First-principles data

CdSc2O4 (Fd-3m), start: r²SCAN
functional: G0W0@r2SCAN
minimum direct band gap E_g (G0W0 on r2SCAN): 4.94 eV
lowest direct bandgap relative to the fundamental bandgap (one-shot GW from r2SCAN): 0.00 eV

HgGa2Si2Se2 (R-3m), start: r²SCAN
functional: G0W0@r2SCAN
minimum direct band gap E_g (G0W0 on r2SCAN): 1.95 eV
lowest direct bandgap relative to the fundamental bandgap (one-shot GW from r2SCAN): 0.00 eV

Ag4CdP12 (P21/c, no. 14), start: r²SCAN
functional: G0W0@r2SCAN
minimum direct band gap E_g (G0W0 on r2SCAN): 1.33 eV
lowest direct bandgap relative to the fundamental bandgap (one-shot GW from r2SCAN): 0.15 eV

Al2Te3 (Imm2, no. 44), start: r²SCAN
functional: G0W0@r2SCAN
minimum direct band gap E_g (G0W0 on r2SCAN): 2.20 eV
lowest direct bandgap relative to the fundamental bandgap (one-shot GW from r2SCAN): 0.00 eV
experiment: Al2Te3 (hexagonal, P63mc): band gap = 2.3 eV

Sr2Sn2V4WMoO22 (P1), start: r²SCAN
functional: G0W0@r2SCAN
minimum direct band gap E_g (G0W0 on r2SCAN): 4.58 eV
lowest direct bandgap relative to the fundamental bandgap (one-shot GW from r2SCAN): 0.02 eV

AlRhSe3 (R3m, no. 160), start: r²SCAN
functional: G0W0@r2SCAN
minimum direct band gap E_g (G0W0 on r2SCAN): 1.62 eV
lowest direct bandgap relative to the fundamental bandgap (one-shot GW from r2SCAN): 0.15 eV

CsGeI3 (R3m), start: r²SCAN
functional: G0W0@r2SCAN
minimum direct band gap E_g (G0W0 on r2SCAN): 1.45 eV
lowest direct bandgap relative to the fundamental bandgap (one-shot GW from r2SCAN): 0.00 eV
experiment: band gap = 1.6 eV

Cd2SiTe4 (I-4, no. 82), start: r²SCAN
functional: G0W0@r2SCAN
minimum direct band gap E_g (G0W0 on r2SCAN): 2.10 eV
lowest direct bandgap relative to the fundamental bandgap (one-shot GW from r2SCAN): 0.00 eV

Cs2Te2S (Pnma), start: r²SCAN
functional: G0W0@r2SCAN
minimum direct band gap E_g (G0W0 on r2SCAN): 2.33 eV
lowest direct bandgap relative to the fundamental bandgap (one-shot GW from r2SCAN): 0.00 eV

ScMo2S4Cl3 (P312, no. 149), start: r²SCAN
functional: G0W0@r2SCAN
minimum direct band gap E_g (G0W0 on r2SCAN): 2.08 eV
lowest direct bandgap relative to the fundamental bandgap (one-shot GW from r2SCAN): 0.06 eV

ordered Hg0.5Cd0.5I2 (I-4, no. 82), start: r²SCAN
functional: G0W0@r2SCAN
minimum direct band gap E_g (G0W0 on r2SCAN): 3.45 eV
lowest direct bandgap relative to the fundamental bandgap (one-shot GW from r2SCAN): 0.00 eV

ordered MgTe0.5Se0.5 (P3m1, no. 156), start: r²SCAN
functional: G0W0@r2SCAN
minimum direct band gap E_g (G0W0 on r2SCAN): 3.55 eV
lowest direct bandgap relative to the fundamental bandgap (one-shot GW from r2SCAN): 0.00 eV

ZrSiO4 (I41/amd), start: r²SCAN
functional: G0W0@r2SCAN
minimum direct band gap E_g (G0W0 on r2SCAN): 7.59 eV
lowest direct bandgap relative to the fundamental bandgap (one-shot GW from r2SCAN): 0.28 eV